Calculations on CdTeMoO₆ (space group P4̄2₁m, No. 113) (+1.2% (001) biaxial strain) with rev-vdW-DF2 yield a perpendicular strain ε_⊥ along the (001) normal of -0.829 %.
With PBEsol, we obtain for the aluminum vanadium selenide AlVSe₄ (space group I4̄, No. 82) (+1.2% (001) biaxial strain) a perpendicular strain ε_⊥ along the (001) normal of -0.948 %.
With PBEsol, we obtain for Li4SrN2 (space group I41/amd) (-1.5% biaxial strain in the (001) plane) a perpendicular strain ε_⊥ along the (001) normal of 0.629 %.
Calculations on α-WO₃ (space group P4/ncc, No. 130) (+1.2% (001) biaxial strain) with r2SCAN yield a perpendicular strain ε_⊥ along the (001) normal of -0.455 %.
With r2SCAN, we obtain for the thorium technetium silicide ThTc₂Si₂ (space group I4/mmm, No. 139) (-0.8% (001) biaxial strain) a perpendicular strain ε_⊥ along the (001) normal of 1.279 %.
With PBE, we obtain for PdSe (space group P42/m) (-1.5% biaxial strain in the (001) plane) a perpendicular strain ε_⊥ along the (001) normal of 1.560 %.
With PBE, we obtain for the zinc lanthanum mercury selenide ZnLa₄HgSe₈ (space group I4̄, No. 82) (-1% (001) biaxial strain) a perpendicular strain ε_⊥ along the (001) normal of 1.044 %.
Calculations on δ′-Ti₂N (space group I4₁/amd, No. 141) (+1.5% (001) biaxial strain) with PBE yield a perpendicular strain ε_⊥ along the (001) normal of -0.895 %.
With PBE, we obtain for intermetallic Fe₃CoNi₂ (space group P4/mmm, No. 123) (+2% (001) biaxial strain) a perpendicular strain ε_⊥ along the (001) normal of -2.555 %.
Calculations on the yttrium indium nitride YIn₄N₅ (space group I4/m, No. 87) (+0.75% (001) biaxial strain) with r2SCAN yield a perpendicular strain ε_⊥ along the (001) normal of -0.652 %.
With PBEsol, we obtain for intermetallic TaRuCoAl (space group P4mm, No. 99) (+0.75% (001) biaxial strain) a perpendicular strain ε_⊥ along the (001) normal of -0.502 %.
With PBE, we obtain for the barium strontium hafnium oxide BaSrHf₂O₆ (space group P4/mmm, No. 123) (-1% (001) biaxial strain) a perpendicular strain ε_⊥ along the (001) normal of 0.489 %.
Calculations on intermetallic CoAgCu₆ (space group P4/mmm, No. 123) (-1% (001) biaxial strain) with PBE (remark: doubtful) yield a perpendicular strain ε_⊥ along the (001) normal of 1.440 %.
Calculations on Ta5Ge3 (space group I4/mcm) (+1.5% biaxial strain in the (001) plane) with PBE yield a perpendicular strain ε_⊥ along the (001) normal of -1.283 %.
Calculations on half-Heusler DyPtBi (-1% (001) biaxial strain) with PBE (remark: doubtful: the cells may be in different spin or electronic states, so their differences needn't come from the stated change) yield a perpendicular strain ε_⊥ along the (001) normal of 1.210 %.
With r2SCAN, we obtain for Ti5CN4 (space group I4/m) (+0.8% biaxial strain in the (001) plane) a perpendicular strain ε_⊥ along the (001) normal of -0.416 %.
With PBE, we obtain for the lanthanum silver titanium oxide LaAgTi₂O₆ (space group P4/mmm, No. 123) (+2.4% (001) biaxial strain) a perpendicular strain ε_⊥ along the (001) normal of -1.892 %.
With PBEsol, we obtain for TaSiAs (space group P4/nmm, No. 129) (+1% (001) biaxial strain) a perpendicular strain ε_⊥ along the (001) normal of -0.523 %.
With PBEsol, we obtain for the hafnium niobium nitride Hf₄NbN₅ (space group I4/mmm, No. 139) (+4.5% (001) biaxial strain) a perpendicular strain ε_⊥ along the (001) normal of -1.688 %.
With PBE, we obtain for the sodium iron arsenide NaFeAs (space group P4/nmm, No. 129) (-2% (001) biaxial strain) a perpendicular strain ε_⊥ along the (001) normal of 1.975 %.
With PBEsol, we obtain for the lithium platinum fluoride Li₂PtF₆ (space group P4₂/mnm, No. 136) (+1% (001) biaxial strain) a perpendicular strain ε_⊥ along the (001) normal of -0.586 %.
With PBE, we obtain for the barium manganese germanide BaMnGe (space group P4/nmm, No. 129) (-2.4% (001) biaxial strain) a perpendicular strain ε_⊥ along the (001) normal of 3.660 %.
With PBEsol, we obtain for Zr₂GeSiO₈ (space group I4̄, No. 82) (-2% (001) biaxial strain) a perpendicular strain ε_⊥ along the (001) normal of 1.874 %.
Calculations on the lithium iron cobalt phosphide Li₂FeCoP₂ (space group P4̄m2, No. 115) (-0.5% (001) biaxial strain) with PBE yield a perpendicular strain ε_⊥ along the (001) normal of 0.294 %.
With r2SCAN, we obtain for the zirconium titanium molybdenum nitride Zr₂TiMoN₄ (space group I4̄m2, No. 119) (+1% (001) biaxial strain) a perpendicular strain ε_⊥ along the (001) normal of -0.417 %.
Calculations on intermetallic NiCu₂Al (space group P2/m, No. 10) (-1% (001) biaxial strain) with PBE (remark: doubtful) yield a perpendicular strain ε_⊥ along the (001) normal of 0.745 %.
Calculations on Pb₃SnSTe₃ (space group P4/mmm, No. 123) (+1% (001) biaxial strain) with PBEsol yield a perpendicular strain ε_⊥ along the (001) normal of -0.089 %.
Calculations on the scandium ruthenium nickel carbide Sc₂Ru₃Ni₃C₂ (space group P4̄m2, No. 115) (-1% (001) biaxial strain) with PBE yield a perpendicular strain ε_⊥ along the (001) normal of 0.839 %.
With PBE, we obtain for BaYAgCuO₅ (space group P4mm, No. 99) (-0.5% (001) biaxial strain) a perpendicular strain ε_⊥ along the (001) normal of 0.651 %.
With PBE, we obtain for intermetallic NiCuAl₂ (space group P4/mmm, No. 123) (-2% (001) biaxial strain) a perpendicular strain ε_⊥ along the (001) normal of 2.781 %.
Calculations on the barium titanium tin oxide Ba₂TiSnO₆ (space group P4/mmm, No. 123) (+2% (001) biaxial strain) with r2SCAN yield a perpendicular strain ε_⊥ along the (001) normal of -1.257 %.
Calculations on Cr2TeO6 (space group P42/mnm) (-0.75% biaxial strain in the (001) plane) with PBE (remark: not the ground state) yield a perpendicular strain ε_⊥ along the (001) normal of 0.454 %.